crystal & symmetry & case & experiment & functional & remark & result \\
\hline
monoclinic MgZn5O6 & Cm & Cu replacing Zn (site 5 of 5), 1 in 15 & - & HSE06+D3(BJ)-ATM & - & calculated widest gap in the density of states around E_F 2.753 eV; calculated energy of the lowest unoccupied state relative to the highest occupied state 2.753 eV; total magnetic moment per cell 1 μB; maximum site-projected spin moment 0.764 μB \\
cryolite-type Na3ScCl6 & - & - & - & LDA & - & calculated widest gap in the density of states around E_F 3.865 eV; calculated energy of the lowest unoccupied state relative to the highest occupied state 3.865 eV \\
trigonal GaAl2PAs2 & P3m1 & Si replacing As (next to 4 Al), 1 in 8 & - & HSE06+D3(BJ) & - & calculated widest gap in the density of states around E_F 1.536 eV; calculated energy of the lowest unoccupied state relative to the highest occupied state 0.000 eV \\
tetragonal Ga2S2Te & I41md & - & - & r2SCAN+rVV10 & - & calculated widest gap in the density of states around E_F 2.364 eV; calculated energy of the lowest unoccupied state relative to the highest occupied state 2.364 eV \\
hexagonal lithium zinc antimonide & - & - & - & PW91 & - & calculated widest gap in the density of states around E_F 0.386 eV; calculated energy of the lowest unoccupied state relative to the highest occupied state 0.386 eV \\
trigonal HgZnSSe & P3m1 & - & - & HSE03 & - & calculated widest gap in the density of states around E_F 1.089 eV; calculated energy of the lowest unoccupied state relative to the highest occupied state 1.089 eV \\
hexagonal MoSn2 & P6222 & - & - & HSE06+D3(BJ)-ATM & - & calculated widest gap in the density of states around E_F 0.748 eV; calculated energy of the lowest unoccupied state relative to the highest occupied state 0.748 eV \\
K2TaNbO6 & Fm-3m & neutral Ta-on-Nb antisite, 40-atom cell & undoped KTa0.5Nb0.5O3 (alloy): band gap = 3.6 eV & HSE06@PBE & - & calculated widest gap in the density of states around E_F 3.690 eV; calculated energy of the lowest unoccupied state relative to the highest occupied state 3.690 eV \\
zincblende boron monophosphide & F-43m & Ge replacing P, 1 in 27 & undoped BP (zinc blende, F-43m): band gap = 2.0 eV & GGA-PBE & doubtful: the moment doesn't fit the electron count, so bands are partly filled on this k-mesh & calculated widest gap in the density of states around E_F 1.042 eV; calculated energy of the lowest unoccupied state relative to the highest occupied state 0.000 eV \\
tetragonal ZrHfO4 & I-4m2 & - & - & HSE06@PBE & - & calculated widest gap in the density of states around E_F 5.967 eV; calculated energy of the lowest unoccupied state relative to the highest occupied state 5.967 eV \\
Sr2MnO4 & I4/mmm & neutral Mn vacancy, 28-atom cell & - & TPSS & - & calculated widest gap in the density of states around E_F 0.358 eV; calculated energy of the lowest unoccupied state relative to the highest occupied state 0.000 eV \\
Al4GaN5 & R3m & neutral Ga-on-Al antisite (site 2 of 4), 40-atom cell & - & r²SCAN & - & calculated widest gap in the density of states around E_F 3.477 eV; calculated energy of the lowest unoccupied state relative to the highest occupied state 3.477 eV \\
1T-titanium disulphide & - & under +1% of biaxial strain in the (0001) plane & unstrained TiS2 (C6, P-3m1): optical gap = 0.7 eV (298 K, Ti1+xS2, x near 0) & HSE & - & calculated widest gap in the density of states around E_F 0.591 eV; calculated energy of the lowest unoccupied state relative to the highest occupied state 0.591 eV \\
GaAl6P7 & Cm & neutral P vacancy (site 6 of 7), 42-atom cell & - & r2SCAN0 & doubtful & calculated widest gap in the density of states around E_F 1.521 eV \\
zincblende gallium monophosphide & - & - & band gap = 2.2 eV & r2SCAN+D3(BJ) & - & calculated widest gap in the density of states around E_F 1.927 eV; calculated energy of the lowest unoccupied state relative to the highest occupied state 1.927 eV \\
monoclinic SnSi2 & Cm & C replacing Sn (site 1 of 4), 12.5% C & - & PBE0 & - & calculated widest gap in the density of states around E_F 0.595 eV; calculated energy of the lowest unoccupied state relative to the highest occupied state 0.595 eV \\
HfSn2S4Se2 & P3m1 & neutral Se vacancy (next to 3 Sn), 36-atom cell & - & HSE & - & calculated widest gap in the density of states around E_F 0.895 eV; calculated energy of the lowest unoccupied state relative to the highest occupied state 0.895 eV \\
orthorhombic B3PAs2 & Imm2 & - & - & GFN1-xTB (tight binding) & - & calculated widest gap in the density of states around E_F 1.487 eV; calculated energy of the lowest unoccupied state relative to the highest occupied state 1.487 eV \\
orthorhombic GeSi3O8 & Immm & Ag replacing Si (site 1 of 2), 1 in 9 & - & PBE0 & doubtful & calculated widest gap in the density of states around E_F 3.076 eV; total magnetic moment per cell 0.000 μB; maximum site-projected spin moment 0.000 μB \\
Sn3GeSi2N8 & Pm & - & - & GGA-PBE & - & calculated widest gap in the density of states around E_F 0.994 eV; calculated energy of the lowest unoccupied state relative to the highest occupied state 0.994 eV \\
trigonal Ga5AlN6 & P31m & - & - & HSEsol & - & calculated widest gap in the density of states around E_F 3.325 eV; calculated energy of the lowest unoccupied state relative to the highest occupied state 3.325 eV \\
hexagonal Ge3Si3N8 & P-6 & O replacing N (next to 3 Ge), 6.25% O & - & PBE0 & - & calculated widest gap in the density of states around E_F 4.075 eV; calculated energy of the lowest unoccupied state relative to the highest occupied state 0.000 eV \\
cubic dimagnesium silicate & Fd-3m & Ga replacing Si, 25% Ga & undoped Mg2SiO4 (forsterite, Pnma): band gap = 8.7 eV (300 K, normal-incidence specular reflectance) & HSE & - & calculated widest gap in the density of states around E_F 5.615 eV; calculated energy of the lowest unoccupied state relative to the highest occupied state 0.000 eV; total magnetic moment per cell 1 μB; maximum site-projected spin moment 0.199 μB \\
monoclinic Ba2Bi2O2Se3 & C2/m & P replacing Se (6-fold site), 1 in 9 & - & GGA-PBE & - & calculated widest gap in the density of states around E_F 1.252 eV; calculated energy of the lowest unoccupied state relative to the highest occupied state 0.000 eV \\